ZnGeN2 (P21/c) by DFT (PBEsol) => lattice constant a 5.478 Å, lattice constant b 6.374 Å, lattice constant c 5.471 Å, density 5.774 g/cm³, mean distance to the nearest neighbour 1.890 Å, β of the conventional cell 91.16 °